Task: estimate the r²SCAN+D3(BJ) result for Cs6GaBAs4 (C2) (remark: doubtful: it includes the strain energy of another functional's geometry).
Answer: ΔH_mix relative to Cs3BAs2 (C2/c) and Cs3GaAs2 (C2/c) 6.758 meV per atom